When wurtzite-type GaN with calcium substituted on 4.17% and germanium on 4.17% of the cation sites (0 GPa, Ga<sub>44</sub>Ca<sub>2</sub>Ge<sub>2</sub>N<sub>48</sub> quasirandom supercell, single configuration) is calculated with HSE06 (remark: not checked against measurements), the lattice constant a is 3.205 Å and the c is 5.202 Å. We ran LAK on r²SCAN geometries on an O atom (bonded to 2 Ga and 2 Zn; 3.88 Å from the defect) at an O vacancy with one H 2.4 Å away (charge -1; as H on metal; the missing O was bonded to 1 Ga and 2 Zn; the metals nearest to the vacant site are Ga at 1.4 Å, Zn at 1.6 Å, Zn at 1.7 Å, Ga at 3.3 Å and Ga at 3.4 Å) in a-GaZnO (Ga:Zn = 1:1) (remark: such values missed their lab check; a learned potential made the glass; metals trap two of the electrons; the sign means little, as η is near 1) and found that its ¹⁷O NMR quadrupolar coupling parameter C_Q is 2.48 MHz. When V_Si near the polar-face nitrided SiO<sub>2</sub>–4H-SiC interface (6.4 Å into the 4H-SiC from interface 2, the C face, (000-1), of 4H-SiC against nitrided SiO2, at a site bonded to 4 C, Fermi level at the VBM of 4H-SiC, against Si) is calculated with r²SCAN (remark: one site in one model; the defect moves or rebonds away from this site; not checked against measurements), the E<sub>f</sub> (q = +2) is 4.79 eV, the E<sub>f</sub> (q = +1) is 5.74 eV and the E<sub>f</sub> (q = 0) is 7.39 eV. We ran HSE06 on an O interstitial near the Al<sub>2</sub>O<sub>3</sub>/Al<sub>0.25</sub>Ga<sub>0.75</sub>N(0001) interface (0.5 Å into the Al0.25Ga0.75N from interface 1, the Ga face, (0001), of Al0.25Ga0.75N against Al2O3, bonded to 1 Al + 3 Ga at charge +2, bonded to 1 Al + 2 Ga at charge -2) (remark: one site in one model; a metastable level; includes a wider rearrangement of the stack; its depth differs with its charge; this method missed its lab check; includes rebonding) and found that its vertical CTL from q = -1 to q = 0 with respect to the Al<sub>0.25</sub>Ga<sub>0.75</sub>N VBM is 0.32 eV, its ionic relaxation energy in charge state 0 after a vertical transition from charge state -1 is 2.97 eV and its ΔQ between the relaxed geometries of charge states 0 and -1 is 11.0 amu^½ Å. When a single W adatom on two layers of pseudomorphic Ag on Ru(0001) is calculated with r²SCAN+rVV10 (remark: the added element's arrangement is assumed), the minimum adatom–Ag distance at the TS of the lowest-barrier hop is 2.70 Å, the adatom height at the transition state of the easiest hop, relative to the clean surface's outermost atom is 2.16 Å, the q<sub>Bader</sub> at the saddle point of the easiest hop is 0.30 e and the absolute Hirshfeld spin moment of the adatom at the saddle point of the easiest hop is 4.19 μB. When a Zn atom (bonded to 4 O at 1.94 to 2.09 Å) in amorphous In-Ga-Zn oxide (In:Ga:Zn = 1:3:6) (defect-free, quenched sample 6) is calculated with LAK on r²SCAN geometries (remark: such values missed their lab check; a learned potential made the glass), the nuclear quadrupole coupling constant C_Q of ⁶⁷Zn is 21.8 MHz. We ran LAK with a full core hole on r²SCAN geometries on an O atom (neighbours Ga at 1.81 Å (which has 4 O), Ga at 1.85 Å (5 O), Ga at 1.96 Å (3 O); 2.5 Å from the defect) at an O vacancy (charge 0; the missing O was bonded to 2 Ga; nearest metals Ga at 1.4 Å, Ga at 1.6 Å, Ga at 2.7 Å, Ga at 3.6 Å and Ga at 3.6 Å) in Ga<sub>2</sub>O<sub>3</sub> (amorphous) (remark: such values missed their lab check; a learned potential made the glass) and found that its oxygen K-edge absorption threshold shift ΔE relative to the same atom in the absence of the defect is -0.08 eV and its E<sub>centroid</sub>(with defect) − E<sub>centroid</sub>(without defect) for the same atom's O K-edge absorption is -0.04 eV. When the first-formed intermediate in the aqueous reaction of HF<sub>2</sub>⁻ with the Ta<sub>2</sub>O<sub>5</sub> model cluster TaO(OH)<sub>2</sub>-OTaO(OH)<sub>2</sub> that breaks the tantalum–oxygen bond (2 further explicit waters, etchant at 1 mol/L, a path on which the metal first binds the new group; at this point: with the bond whole and a new group other than water on the metal) is calculated with B3LYP-D4/C-PCM, the d(Ta–O) for the bond to the leaving group is 1.911 Å, the new Ta–F bond length is 1.974 Å and the new bond–leaving group bond angle is 94 degrees. We ran DD-r²SCAN on Ca on Ga's site next to a vacancy of Ga in wurtzite GaN (P63mc) (net spin 2 μB at charge -2 and 1 μB at charge -3) (remark: one charge is never the lowest (negative U); the pair isn't bound at some charges; such values missed their lab check) and found that its Franck–Condon shift d<sub>FC</sub> in charge state -2, from the geometry of charge state -3 is 0.57 eV, its Huang-Rhys parameter for charge state -2, from the relaxed geometry of charge state -3 is 13, its effective phonon energy at charge -2, -2/-3 configuration coordinate is 36 meV, its Franck–Condon shift d<sub>FC</sub> in charge state -3, from the geometry of charge state -2 is 0.65 eV, its Huang-Rhys parameter for charge state -3, from the relaxed geometry of charge state -2 is 15 and its effective phonon energy at charge -3, -2/-3 configuration coordinate is 39 meV. We ran PBEsol molecular dynamics on one impact of a neutral 25 eV Ar atom on a-SiO<sub>2</sub> surface with 4.1 Si-CH<sub>3</sub> moieties per nm² (0° incidence, targeted 0.1 Å from the center of the widest gap between the uppermost atoms, passing 1.83 Å from O at −1.7 Å and 1.53 Å from O at −2.5 Å relative to the top, 0 K slab) (remark: not checked against measurements; one trajectory, not a mean; a learned potential made the glass) and found that its largest depth attained by Ar along the inward normal from the uppermost host atom (negative above it) is 2.96 Å and its maximum recoil energy E<sub>R</sub>,max over slab atoms is 5.56 eV. When Be/Si co-doped zinc-blende GaN (4.17% Be and 4.17% Si, as fractions of cation sites) (0 GPa, Ga<sub>44</sub>Be<sub>2</sub>Si<sub>2</sub>N<sub>48</sub> quasirandom supercell, single configuration) is calculated with r²SCAN+rVV10 (remark: not checked against measurements), the lattice constant a is 4.455 Å. When a Ga atom (bonded to 4 O; 3.04 Å from the defect) at an O vacancy holding one H (charge +1; as H on metal; the missing O was bonded to 1 Ga and 3 Zn; nearest metals Zn at 1.7 Å, Zn at 2.1 Å, Zn at 2.2 Å, Ga at 3.0 Å and Zn at 3.4 Å) in a-GaZnO (Ga:Zn = 1:5) is calculated with r²SCAN (remark: not checked against measurements; a learned potential made the glass; without the cell's charged background, about 0.2 eV higher per unit of positive charge; with the core hole its sign may differ), the Ga 1s BE shift (initial state only) vs. mean Ga BE of the defect-free film is 0.21 eV and the Ga 1s binding energy shift in the initial-state approximation, relative to the same atom without the defect is 0.17 eV. When a substitutional fluorine impurity at the oxygen site next to a substitutional titanium impurity at the hafnium site (F<sub>O</sub>–Ti<sub>Hf</sub>) in m-HfO<sub>2</sub> (O sublattice position coordinated by 3 Hf atoms, mean separation 2.08 Å, total spin magnetization 1 μB (charge state 0), 2 μB (charge state -1)) is calculated with HISS (remark: the host also self-traps holes; such values missed their lab check), the full width at half maximum of the emission band at 0 K for hole capture at charge -1 is 0.61 eV. When the reaction SiH3* + H* → SiH2* + H2(g) (elimination from an adsorbed fragment; the group's H leaves with the other site's H) at neighbouring atoms of two dimers in one row (Ge-SiH3 and Ge-H) on otherwise H-terminated Ge(001)-(2×1) (periodic surface cell, 2.56 nm²) is calculated with RPBE//r²SCAN+rVV10 (remark: not checked against measurements), the reverse activation barrier measured from the adsorbed final state is 1.38 eV. We ran DD-PBE0 on HSE06 geometries on a substitutional gallium impurity at the tin site next to a substitutional niobium impurity at the tin site (Ga<sub>Sn</sub>–Nb<sub>Sn</sub>) in rutile SnO<sub>2</sub> (+1 charge state, S = 1/2, symmetry close to Cs) and found that its net spin magnetization summed over all Ga sites is -0.01 electrons, its net spin magnetization summed over all Nb sites is 0.00 electrons, its net spin magnetization summed over all O sites is 1.02 electrons and its net spin magnetization summed over all Sn sites is -0.01 electrons. We ran RPBE on an ordered alloy with As substituting for 1 of 16 Cu atoms in Cu (Fm-3m, No. 225) (charge-neutral Cu<sub>15</sub>As supercell (Im-3m) under uniaxial tensile stress along [110]) and found that its true stress σ at a tensile strain of 8.8% is 3.84 GPa and its true stress σ at a tensile strain of 10% is 3.53 GPa. We ran r²SCAN+rVV10 on the reaction Al-O + HF → Al-F + H-O of one molecule with one Al-O bond in amorphous phase of MgAl<sub>2</sub>O<sub>4</sub> (at the bond with the most stable TS found) (remark: barely checked against measurements; a learned potential made the glass; probably about 0.2 eV too low, to judge by coupled cluster on molecules; the search is unsure in glasses with a metal; the molecule may have easier ways to react; the attacked bond doesn't fully break; a higher saddle may lie on the way; includes the molecule's move from another atom, where it may react more easily) and found that its barrier to reaction from the molecule's energetically most favourable state beside the bond is 0.12 eV. We ran harmonic transition-state theory on r²SCAN+rVV10//rev-vdW-DF2 on the reaction CHCCHCHCCH* → CHCCHCHCC* + H* on Rh(100) (remark: the same calculation in rev-vdW-DF2 missed its lab check on barriers) and found that its base-10 logarithm of the forward reaction rate constant in s⁻¹ at 200 °C is 6.8, its base-10 logarithm of the forward reaction rate constant in s⁻¹ at 300 °C is 7.9, its base-10 logarithm of the forward reaction rate constant in s⁻¹ at 400 °C is 8.8, its log10 of the reverse rate constant in s⁻¹ at 300 °C, per site at unit coverages is 6.3 and its log10 of the fraction of gas-phase collisions with the surface that lead to reaction at 300 °C is 0.0. When a substitutional oxygen impurity at the tellurium site (O<sub>Te</sub>) in ZnTe (1×10²⁰ cm⁻³ neutral defects, O displaced from the lattice site after relaxation) is calculated with PBEsol (partly with r²SCAN force constants) + T-matrix and Boltzmann transport (remark: the same calculation in r2SCAN missed its lab check), the average phonon-defect scattering rate at 0.5 THz due to force-constant changes only is 0.68 ns⁻¹, the average phonon-defect scattering rate at 1 THz due to force-constant changes only is 59 ns⁻¹, the average phonon-defect scattering rate at 1.5 THz due to force-constant changes only is 43 ns⁻¹ and the average phonon-defect scattering rate at 2 THz due to force-constant changes only is 70 ns⁻¹. We ran r²SCAN molecular dynamics on the recoil ejection of Si from the surface of rearranged a-Si<sub>3</sub>N<sub>4</sub> + F + NH system (silicon at a depth of 1.73 Å from the slab's highest atom, attached through 4 Si–N bonds, recoiling perpendicularly outward, 0 K, 1.16 nm² cell) (remark: not checked against measurements; a learned potential made the glass) and found that its estimated outward translational energy of the desorbed Si atom after a recoil of 18.44 eV is 0.15 eV, its estimated outward translational energy of the desorbed Si atom after a recoil of 19.45 eV is 1.13 eV and its estimated outward translational energy of the desorbed Si atom after a recoil of 21.12 eV is 2.82 eV. When a substitutional magnesium impurity at the aluminum site next to a substitutional zinc impurity at the aluminum site (Mg<sub>Al</sub>–Zn<sub>Al</sub>) in α-Al<sub>2</sub>O<sub>3</sub> (R-3c, No. 167) (charge +1, spin 3/2, about C1 symmetry, nucleus: O with 3 Al at 1.88 to 2.05 Å, 6.18 Å from the atom with the most spin) is calculated with DD-PBE0 on HSE06 geometries, the isotropic part of the ¹⁷O hyperfine tensor is -15.6 MHz, the anisotropic part b of the ¹⁷O hyperfine interaction (A∥ = a<sub>iso</sub> + 2b) is -38.0 MHz, the electric quadrupole interaction constant eQV_zz/h of O-17 is -12.6 MHz and the net spin within the atom's Voronoi cell is 0.712 electrons. We ran B3LYP-D4/C-PCM on the second transition structure along the aqueous pathway for H<sub>3</sub>O⁺-assisted Sc–N scission by HF in ScN modeled as a ScF<sub>2</sub>(H<sub>2</sub>O)-NHSc(OH)<sub>2</sub>(H<sub>2</sub>O) cluster (3 further explicit waters, etchant at 1 mol/L, its parts already together, a path on which the metal first binds the new group; at this point: Sc-N breaks and H transfer) and found that its d(Sc–N) for the bond to the leaving group is 2.948 Å and its imaginary frequency magnitude is 135 cm⁻¹. When Co/Mo(211) (single adatom) is calculated with transition-state theory on RPBE with r²SCAN+rVV10's prefactor (remark: the same calculation in r2SCAN+rVV10 missed its lab check on barriers; functionals disagree on its spin), the rate constant k<sub>hop</sub>(25 °C) per path, second easiest direction is 1.9e-10 s⁻¹, the rate constant k<sub>hop</sub>(100 °C) per path, second easiest direction is 5.5e-06 s⁻¹, the rate constant k<sub>hop</sub>(250 °C) per path, second easiest direction is 0.69 s⁻¹ and the rate constant k<sub>hop</sub>(400 °C) per path, second easiest direction is 460 s⁻¹. We ran r²SCAN with semicore states on an In atom (bonded to 6 O at 2.07 to 2.35 Å) in amorphous In-Ga oxide (In:Ga = 2:1) (defect-free, quenched sample 4) (remark: such values missed their lab check, which had only other elements; a learned potential made the glass) and found that its ¹¹⁵In quadrupole coupling C_Q (eQV_zz/h) is 246 MHz.